Calculated properties

- Sr2IrNiO6 (space group I4/m): HSE06 (remark: doubtful) calculated band gap 1.5 eV
- ordered Ge0.8Si0.2 (space group R3m, #160): HSE06 calculated band gap 1.0 eV [experiment: Ge0.8Si0.2 (alloy, Fd-3m): band gap 0.86 eV (single crystal)]